DFT results

Compound, Space group, Case, Theory, Result
Co2Ni3, R-3m, "(0001) surface, 10.0 Å film", DFT (r2SCAN), mean distance to the nearest neighbour 2.446 Å; distance between the film's outermost nuclei 8.064 Å; shortest distance between two atoms 2.445 Å
tetragonal TiRhCu, I4mm, "neutral copper-on-titanium antisite defect, 27-atom supercell, elemental reference states", MACE-MPA-0 (machine-learned potential), formation energy 1.56 eV
rhombohedral RbLi2BiCl6, R-3, -, EV93, mean electronic relative permittivity 2.726; long-wavelength refractive index (mean over directions) 1.651; birefringence (extraordinary less ordinary index) -0.152
hexagonal ScAuIn, P63/mmc, "(10-10) surface, 12.4 Å slab", DFT (r2SCAN), mean distance to the nearest neighbour 2.783 Å; distance between the film's outermost nuclei 10.77 Å; shortest distance between two atoms 2.616 Å